Calculated properties

Formula  Space group  System  Functional  Remark  Total Fermi surface area, summed over both spins [Å⁻²]  Average Fermi velocity [×10⁵ m/s]  g(E_F), electronic density of states per atom at the Fermi level [states/(eV atom)]
LuGe₂  #63  -  GGA-PBEsol  not checked against measurements  23.8  8.62  0.360
AlCu₃  #59  with the a axis shorter than b  GGA-PBEsol  not checked against measurements  40.2  10.0  0.327
Cu₂SrSi₂  #139  -  GGA-PBEsol  not checked against measurements  24.9  8.41  0.315
hexagonal close-packed Zn  -  -  HSE  not checked against measurements  32.4  17.7  0.175
Pd₅Sr  #191  -  r2SCAN + spin-orbit coupling  not checked against measurements  29.0  4.44  0.878
Ag₂LiGe  #225  -  TASK  not checked against measurements  26.2  11.7  0.228
γ-TiCu  P4/nmm  -  RPBE  not checked against measurements  26.7  3.97  0.651
α-Pd₃Nb  -  -  GGA-PBEsol  not checked against measurements  23.2  5.37  0.467
Ru  -  -  HSE  not checked against measurements  65.7  8.85  0.649
Os2Al3  I4/mmm  -  GGA-PBEsol  not checked against measurements  20.3  5.98  0.340
B2 AlSc  -  -  HSE  not checked against measurements  15.6  6.47  0.295
ScNiAl₂  #63  -  r2SCAN + spin-orbit coupling  not checked against measurements  19.2  5.37  0.401
L12 Pd₃Sc  -  -  GGA-PBEsol  not checked against measurements  27.3  5.29  0.680
Ag₃Pt  #221  -  LAK  not checked against measurements  28.7  11.5  0.286
L12 ScAl₃  #221  -  RPBE  not checked against measurements  22.9  8.72  0.328
NiAs-type BiNi  -  -  r²SCAN  not checked against measurements  33.8  7.60  0.657
C49 TiSi2  Cmcm  -  HSE  not checked against measurements  13.1  5.96  0.208
Cu3Au-type Ir₃V  -  -  r2SCAN + spin-orbit coupling  not checked against measurements  27.5  6.34  0.445
B2 AlNi  -  -  r2SCAN + spin-orbit coupling  not checked against measurements  42.0  7.88  0.397
OsSi  Pm-3m  -  LAK  not checked against measurements  18.4  12.5  0.128
Heusler ScCu2In  Fm-3m  -  HSE  not checked against measurements  20.5  7.85  0.301
A15 Mo3Sn  Pm-3n  -  r2SCAN + spin-orbit coupling  not checked against measurements  30.6  5.73  0.559
Ni₃Mg₂P  #166  -  r2SCAN + spin-orbit coupling  not checked against measurements  29.2  5.32  0.518
SnNi₂Hf₂  #127  -  TASK  not checked against measurements; the lattice has imaginary phonons at 295 K in one or more functionals  17.8  5.89  0.328
LuNiC2  Amm2  -  TASK  not checked against measurements; the lattice has imaginary phonons at 295 K in one or more functionals  14.7  5.34  0.209
AuAl  P21/m  -  RPBE  not checked against measurements  22.7  11.1  0.244
SnTi₂C MAX phase  -  -  r²SCAN  not checked against measurements  23.3  5.74  0.415
L11 CuPt  -  -  TASK  not checked against measurements  36.9  9.20  0.350
Heusler LuCu2In  Fm-3m  -  HSE  not checked against measurements  20.0  9.02  0.263
AuCu3-type Sn₃Y  -  -  LAK  not checked against measurements  34.1  11.4  0.535
L12 ScGa3  Pm-3m  -  r2SCAN + spin-orbit coupling  not checked against measurements  33.0  9.47  0.431
NbS  #187  -  LAK  not checked against measurements  37.3  6.21  0.639